Compound, Space group, Method, Calculated direct gap E_g^dir [eV]
NbTe3I, P-1, r2SCAN+rVV10, 0.31